DFT results

MACE-MPA-0 (machine-learned potential) predicts that FeSb₂O₆ (P-31c) has a bulk modulus B_0 of 167 GPa.

CHGNet 0.3.0 (machine-learned potential) predicts that wurtzite ZnTe (P63mc) (+3% biaxial strain in the (11-20) plane) has a strain energy E_s of 7.229 meV atom⁻¹ and a mean in-plane normal stress in the tension-positive convention of 1.341 GPa.

SCAN gives TaMo₂Si₃C₆ (P3m1) a theoretical VBM–CBM gap of 0.0 eV.

MACE-MPA-0 (machine-learned potential) predicts that MoNi₇ (Fm-3m) has a lowest q = 0 optical phonon frequency ν_opt (minus sign if imaginary) of 94.15 cm^-1.

r2SCANh predicts that Zn₄SSe₃ (Pmm2) has a theoretical VBM–CBM gap of 2.6 eV.

GFN1-xTB (tight binding) gives Ga₃PAs₂ (Immm) a mean atomic volume of 19 Å³ per atom.

vdW-DF3-opt2 gives SrMg₂Ag₄ (I4/mmm) (remark: doubtful) a DOS within ~0.2 eV of E_F of 0.337 states/eV per atom.

HSE06 predicts that V₂RuNi₃ (P4/mmm) has a bulk modulus B_0 of 245 GPa.

r2SCAN gives Sc₄PdPt₂Ga (R-3m) (+1.5% uniaxial strain along [0001]) a mean atomic volume of 18 Å³ per atom.

Measurements on In2O3 (bixbyite, Ia-3) find a band gap of 2.93 eV. HSE06 predicts that In2O3 (C2/m) has a theoretical VBM–CBM gap of 2.0 eV.

r2SCAN predicts that Mg₂CdBN₃ (P6₃/mmc) (on the lattice of Mg2ZnBN3) has a theoretical VBM–CBM gap of 0.0 eV.

optB88-vdW gives Cd₂Ge₃O₈ (C2/m) (+2.4% uniaxial strain along [100]) a theoretical VBM–CBM gap of 1.7 eV.

SevenNet-l3i5 (machine-learned potential) gives Ag3SnTe4 (Pmn21) an enthalpy of formation of -0.1 eV atom⁻¹.

EAM (force field) gives Ta₇Mo (P4/mmm) a C44 of 88.44 GPa, a Voigt-Reuss-Hill Poisson ratio ν_VRH of 0.339, an isotropic aggregate V_P of 4.276 km/s, a polycrystalline shear wave velocity of 2.111 km/s and a Debye temperature derived from elastic moduli of 271.0 K.

PBEsol gives Y₂Co₂CSn₂ (C2/m) a mean atomic volume of 18 Å³ per atom.

PBEsol predicts that TiMnCoGa (F-43m) (-1.6% biaxial strain in the (001) plane) has an orbital magnetic moment of the most magnetic element of 0.043 μ_B, a strain energy E_s of 5.871 meV atom⁻¹ and a mean in-plane normal stress in the tension-positive convention of -4.786 GPa.